Computed values

- Rb5CuAs2 [P6_3/mmc, no. 194]: r2SCAN+rVV10 ρ_calc 3.63 g/cm3, E_hull (compound itself excluded from the hull) 6 meV atom⁻¹, E_coh per atom 2.22 eV per atom
- BiTeI [F-43m, no. 216]: HSE06 with spin-orbit coupling difference between the direct and fundamental band gaps (HSE06+SOC) 0.28 eV, SOC-induced band gap narrowing (HSE06) 1.03 eV
- Ba2Pd [P-3m1, no. 164]: r²SCAN mean atomic volume 46.7 Å3/atom
- In3Te4 [R-3m, no. 166]: optB86b-vdW ρ_calc 5.69 g/cm3, E_hull (compound itself excluded from the hull) 63 meV atom⁻¹, DOS at EF 0.61 per eV per atom
- CaGa3AlThN6(010) surface [P1, no. 1]: GGA-PBEsol (remark: may be polar) surface energy σ 1.60 J/m2
- B2 TiOs [Pm-3m], spin-orbit: if heavy: the Boltzmann equation for a metal (r2SCAN, scaled by Ziman's formula, with PBEsol's spin-orbit correction) Ziman resistivity ρe-ph at T = 77 K (r²SCAN plus SOC correction, if any) 0.48 μΩ-cm
- Li2SrSiTe4 [Pnma, no. 62]: HSE calculated direct band gap 2.55 eV
- Zr2AlN MAX phase: r²SCAN mean atomic volume 16.4 Å3/atom